At the rev-vdW-DF2//r2SCAN+rVV10 level, tetrakis(dimethylamido)hafnium adsorbed on a full inhibitor layer of butyl(dimethylamino)dimethylsilane (bound by SiMe2(nBu)(NMe2) + H* → SiC6H15* + C2H7N; 2.1 per nm²) on amorphous SiO2 surface with an OH density of 4.1 nm⁻² (1.45 nm² periodic slab model) (remark: not checked against measurements; one patch of a glass that a learned potential made; the slab has a lower form) shows an adsorption energy for molecular (undissociated) adsorption, negative if favourable of -0.79 eV.